Computed values

Q: What does r²SCAN give for FeSbSe (No. 14)?
A: The electrons per atom (filled shells, Se 4p) is 4.3 and the band centre from the valence band top (filled shells, Se 4p) is -4.23 eV.

Q: What does r²SCAN give for CuNbO3F (No. 2)?
A: The electrons per atom (filled shells, F 2p) is 5.6 and the band centre from the valence band top (filled shells, F 2p) is -4.03 eV.